Simulation summary

Q: What does HISS + transition-state theory with a kT/h prefactor give for a regular O atom near the interface of amorphous HfO2 on amorphous InGaZnO4 (4.1 Å into the amorphous InGaZnO4 from interface 2, total charge +1, reaction: O-H → H on another O, sought towards the channel's middle) (remark: one path at one site in one model; not checked against measurements)?
A: The log10 of the zero-point-corrected forward rate per second (at 125 °C) is 4.9 and the log10 of the zero-point-corrected forward rate per second (at 400 °C) is 8.4.

Task: estimate the r2SCAN + transition-state theory with a kT/h prefactor result for an O vacancy near the interface of amorphous HfO2 on amorphous Al2O3 (1.9 Å into the amorphous Al2O3 from interface 1, total charge +2, reaction: H in the O vacancy + H on a nearby anion → the vacancy + H2) (remark: one path at one site in one model; not checked against measurements).
Answer: log10 of the zero-point-corrected forward rate per second (at 125 °C) 8.7 and log10 of the zero-point-corrected forward rate per second (at 400 °C) 10.6

Task: estimate the r2SCAN+rVV10 + transition-state theory with a kT/h prefactor result for regular Zn-O bond near the a-HfO2/a-InGaZn4O7 interface (1.9 Å into the amorphous InGaZn4O7 from interface 2, total charge 0, reaction: among the atoms of Zn-O + HF, a step that breaks Zn-O, Zn-F, O-Hf, Hf-O and O-H and forms Zn-F, O-Hf, O-H and Hf-O) (remark: one path at one site in one model; a more direct path may be much lower; may include a change elsewhere in the stack; an end point may not be fully relaxed; not checked against measurements).
Answer: log10 of the zero-point-corrected forward rate per second (at 125 °C) -2.1, log10 of the zero-point-corrected forward rate per second (at 400 °C) 4.3, log10 of the zero-point-corrected reverse rate per second (at 125 °C) 3.0 and log10 of the zero-point-corrected reverse rate per second (at 400 °C) 7.3

Q: What does HSE06 + transition-state theory with a kT/h prefactor give for O-vacancy defect near the interface of an amorphous Al2O3 film on amorphous InGa3Zn2O8 (5.1 Å into the amorphous Al2O3 from interface 2, total charge +2, reaction: H in the O vacancy + H on a nearby anion → the vacancy + H2) (remark: one path at one site in one model; the H2 is bound to the site; the reactants have a lower arrangement; not checked against measurements)?
A: The log10 of the zero-point-corrected forward rate per second (at 125 °C) is 5.1 and the log10 of the zero-point-corrected forward rate per second (at 400 °C) is 8.5.

Q: What does HSE06 + transition-state theory with a kT/h prefactor give for a regular Si-O bond near the interface of nitrided SiO2 on Si(001) (0.9 Å into the amorphous SiO2 from interface 1, total charge 0, reaction: among the atoms of Si-O + H2, a step that breaks H-H and forms Si-H and O-H) (remark: one path at one site in one model; a more direct path may be much lower; not checked against measurements)?
A: The log10 of the zero-point-corrected forward rate per second (at 125 °C) is -25.9, the log10 of the zero-point-corrected forward rate per second (at 400 °C) is -9.8, the log10 of the zero-point-corrected reverse rate per second (at 125 °C) is 6.1 and the log10 of the zero-point-corrected reverse rate per second (at 400 °C) is 9.1.

Q: What does RPBE + transition-state theory with a kT/h prefactor give for an O vacancy near the interface of SiO2 on Si0.75Ge0.25(001) strained to Si (2.0 Å into the amorphous SiO2 from interface 1, total charge 0, reaction: Si-Si + H2 → Si-H + H-Si) (remark: one path at one site in one model; may include a change elsewhere in the stack; the reactants have a lower arrangement; not checked against measurements)?
A: The log10 of the zero-point-corrected forward rate per second (at 125 °C) is -10.5 and the log10 of the zero-point-corrected forward rate per second (at 400 °C) is -0.7.

Task: estimate the r2SCAN + transition-state theory with a kT/h prefactor result for a Ga dangling bond (backed by two As and one O) near the interface of Al2O3 on cation-terminated In0.5Ga0.5As(001) (0.5 Å into the In0.5Ga0.5As from interface 1, the upper cation-terminated (001) face of In0.5Ga0.5As against Al2O3, total charge -1, reaction: Ga-H + H in a bond of the channel → bare Ga + H2) (remark: one path at one site in one model; the bonds that change differ from those named; not checked against measurements).
Answer: log10 of the zero-point-corrected forward rate per second (at 125 °C) 8.1, log10 of the zero-point-corrected forward rate per second (at 400 °C) 10.3, log10 of the zero-point-corrected reverse rate per second (at 125 °C) 9.3 and log10 of the zero-point-corrected reverse rate per second (at 400 °C) 11.0

Q: What does r2SCAN+rVV10 + transition-state theory with a kT/h prefactor give for a Si dangling bond with three O back bonds near the interface of SiO2 on 4H-SiC{0001} polar faces (4.6 Å into the amorphous SiO2 from interface 1, the Si face, (0001), of 4H-SiC against SiO2, total charge 0, reaction: Si-H + HCl → Si-Cl + H2) (remark: one path at one site in one model; not checked against measurements)?
A: The log10 of the zero-point-corrected forward rate per second (at 125 °C) is -5.5 and the log10 of the zero-point-corrected forward rate per second (at 400 °C) is 2.3.